Computed values

Q: What does DFT-r2SCAN give for Mo4La2O15 (P21/c) ((001)-plane biaxial strain: +0.5%)?
A: The longest Mo bond length in the first coordination shell is 1.820 angstrom and the relative change in the (001) interplanar spacing is -0.371 %.

Task: estimate the r2SCAN+rVV10 result for MoO3 (Cmcm) (-1% uniaxial strain along [010]).
Answer: longest Mo bond length in the first coordination shell 1.669 angstrom and mean transverse normal strain 0.069 %